Fe6Pt5Ni [Immm]; r2SCAN meta-GGA; density of states within about 0.4 eV of the Fermi level: 0.623 states/eV per atom; spin polarisation near the Fermi level: -54.65 %; largest spin moment on one atom: 3.256 μB